Crystal; Symmetry; System; Method; Remark; Formation energy [eV per atom]; lab value
TiSiN₂O; P2₁, no. 4; -; LDA; -; -1.99; -
Bi₄Sb₂Te₇S₂; -; freestanding sheet; PBEsol; -; -0.18; -
NaLiTaNbO6; R3; -; PBEsol; -; -2.63; -
Ca₆As₂ICl₂Br₃; Pmm2, no. 25; -; SevenNet-l3i5 (machine-learned potential); -; -1.84; -
Ti₂SiGe; C2/m, no. 12; -; MACE-MPA-0 (machine-learned potential); -; -0.49; -
SnTiSe₄; Pmn2₁, no. 31; -; rev-vdW-DF2; doubtful: it includes the strain energy of another functional's geometry; -0.68; -
SnGeTe₄; -; freestanding sheet; PET-OMat-S (machine-learned potential); -; 0.00; -
NiCoFe; P2/m, no. 10; -; MACE-MPA-0 (machine-learned potential); -; 0.02; -
PtSn₃Se₈; P-3m1, no. 164; -; r2SCAN+rVV10; -; -0.44; -
half-Heusler FeVSb; -; -; PET-OMat-S (machine-learned potential); -; -0.20; -
Na3As-type Na₃Sb; -; -; rev-vdW-DF2; doubtful: it includes the strain energy of another functional's geometry; -0.45; formation enthalpy = -227 kJ/mol (hexagonal, 298 K)
L12 LaPb3; Pm-3m; -; PBE+D3(BJ); doubtful: it includes the strain energy of another functional's geometry; -0.48; formation enthalpy = -206 kJ/mol (AuCu3 type, 298 K, calorimetry)
Ag₂Li₂SO; Immm, no. 71; -; r2SCAN; -; -0.93; -
BiIn; P4/nmm, no. 129; -; PBE+D4; doubtful: it includes the strain energy of another functional's geometry; -0.01; -
InScY₂Ba₄Se₁₀; Cm, no. 8; -; r2SCAN; -; -2.08; -
GeSb₂STe₃; R3m, no. 160; freestanding sheet, 1 layer; r2SCAN+rVV10; -; -0.11; -